Calculated properties

orthorhombic Sc2PS (Pmmn) / HSEsol / near-Fermi-level density of states (DOS, window half-width ≈ 0.4 eV): 0.292 states/eV per atom
orthorhombic La5Pd2Ga (Fmmm), neutral gallium interstitial, 32-atom host supercell / HSE06 / near-Fermi-level density of states (DOS, window half-width ≈ 0.4 eV): 0.773 states/eV per atom